Calculated properties

WZrK$_2$O$_6$ [Fm$\bar{3}$m] by r2SCAN50 -> volume per atom 12.7 Å³/atom
Mo$_5$Ti$_2$Ta [I4/mmm] by HISS -> volume per atom 15.7 Å³/atom
CuAg$_2$PS$_4$ [I$\bar{4}$] by HSE12 -> volume per atom 20.2 Å³/atom
Sn$_2$AgPd$_2$ [P$\bar{3}$m1] by DFT-r2SCAN -> volume per atom 19.7 Å³/atom
Nb2WMo3 [Cmm2] by DFT-r2SCAN -> volume per atom 16.4 Å³/atom
Ga5P2As2Sb [R3m], +1% biaxial strain in the (10-10) plane by PBEsol0+SOC -> volume per atom 22.6 Å³/atom
WSSe [R3m] by PET-OMat-S+D3(BJ) (machine-learned potential) -> volume per atom 18.7 Å³/atom
Sn$_3$CaSe$_4$ [Pm$\bar{3}$m] by SCAN+rVV10 -> volume per atom 26.7 Å³/atom
GeNb3C3Sn [Pmm2] by r2SCAN+rVV10 -> volume per atom 16.8 Å³/atom
K$_2$CsBr$_3$ [Immm] by LAK -> volume per atom 39.8 Å³/atom
AlAg$_2$Au$_2$ [I4/mmm] by r2SCAN+SOC -> volume per atom 16.7 Å³/atom
Ag$_2$SbGaO$_4$ [P$\bar{3}$m1] by DFT-HSE06 -> volume per atom 14.3 Å³/atom
MgS$_2$ [Pa$\bar{3}$], biaxially strained by -2% in the (001) plane by DFT-PBEsol -> volume per atom 18.1 Å³/atom
Zr$_2$HfC$_3$ [P3m1], biaxially strained by +0.8% in the (0001) plane by DFT-r2SCAN -> volume per atom 16.4 Å³/atom
PbCd$_3$Se$_4$ [Pmmm] by AM05 -> volume per atom 24.0 Å³/atom
Na2Ga2Se3Te [C2] by PET-OMat-S (machine-learned potential) -> volume per atom 29.3 Å³/atom
Cs$_2$GeS$_3$ [C2/m] by PET-MAD-S 1.6 (machine-learned potential) -> volume per atom 34.6 Å³/atom
Ta2CTe2 [R-3m] by vdW-DF3-opt2 -> volume per atom 20.0 Å³/atom
Nb$_2$Ta$_2$CN [P3m1], biaxially strained by -2% in the (0001) plane by optB86b-vdW -> volume per atom 13.4 Å³/atom
AgCaF$_4$ [I4/mcm] by DFT-PBEsol -> volume per atom 13.6 Å³/atom
Li2TaNbO6 [Amm2], +0.5% biaxial strain in the (001) plane by DFT-PBEsol -> volume per atom 14.0 Å³/atom
SnHgCu$_2$Te$_2$Se$_2$ [Fmm2] by HISS -> volume per atom 27.3 Å³/atom
NbTaV$_2$C$_4$ [Pmmm] by DFT-PBEsol -> volume per atom 10.0 Å³/atom
ZnRh3 [I4/mmm] by optPBE-vdW -> volume per atom 14.1 Å³/atom